DFT results

compound  space group  system  theory  remark  result
TaNiO4  No. 109  neutral oxygen-site vacancy (next to 2 Ni and 1 Ta), supercell of 36 atoms  HISS  doubtful: the run may have ended in a false, metastable or unconverged electronic or spin state  calculated ε(lowest unoccupied) − ε(highest occupied) 0.000 eV
Ni5Fe3(11-20)  No. 160  d_slab = 6.2 Å  DFT (PBEsol)  -  total magnetic moment per atom 1.4 μB/atom
YAcNa2Se4  No. 10  -  hybrid DFT (HSE06)  -  calculated largest eigenvalue gap in the neighborhood of the Fermi level 2.933 eV; calculated ε(lowest unoccupied) − ε(highest occupied) 2.933 eV
CoCr2Te4  C2/m  -  DFT (r2SCAN)  -  minimum atomic pair distance r_min 2.700 Å
CoY3Te(110)  No. 11  d_slab = 10.4 Å  MACE-MPA-0 (machine-learned potential)  -  E_surf 0.9 J m-2
Rh3Cr2  No. 139  -  PET-OMat-S (machine-learned potential)  without LO-TO splitting  highest-frequency Γ mode without LO–TO splitting 277 1/cm
Ir3Mg2Sb(10-10)  No. 164  d_slab = 7.7 Å  rev-vdW-DF2  -  work function φ 4.5 eV
B2 TiRu  Pm-3m  La substituting for Ti, 1 in 16  DFT (PBEsol)  -  mean density of states in a window of roughly ±0.4 eV centred on E_F 0.390 states/eV per atom
Ti2GeN  No. 194  bismuth substitutional on titanium, doped with 25% bismuth  DFT (PBEsol)  -  mean density of states in a window of roughly ±0.4 eV centred on E_F 0.504 states/eV per atom
Ca2PdNi3As4  P-4m2  neutral Pd-on-Ca antisite, 30-atom cell, from the pure elements  DFT (PBEsol)  -  formation energy 3.6 eV
Ni2CoSi6(100)  No. 12  d_slab = 5.7 Å  DFT (r2SCAN)  -  work function φ 5.1 eV
NiPt6W  No. 123  -  DFT (PBEsol)  -  mean atomic volume 15 Å³/atom
Co23B6  Fm-3m  Sb substituting for Co (next to 3 B), 1 in 23  DFT-LDA  -  mean density of states in a window of roughly ±0.4 eV centred on E_F 1.180 states/eV per atom; spin polarization P close to the Fermi level -47.52 %; total spin magnetic moment of the cell 24.31 μB; maximum site-projected spin moment 1.883 μB
Ti6C2O  P42/mnm  B substituting for C, 25% B  hybrid DFT (HSE06)  -  mean density of states in a window of roughly ±0.4 eV centred on E_F 0.405 states/eV per atom
In2PdIrBa  No. 67  cadmium substitutional on indium (5-fold site), 1-in-12 replacement  DFT (r2SCAN)  -  mean density of states in a window of roughly ±0.4 eV centred on E_F 0.506 states/eV per atom
PtMg2Sr  No. 63  -  DFT (r2SCAN)  -  mean density of states in a window of roughly ±0.2 eV centred on E_F 0.533 states/eV per atom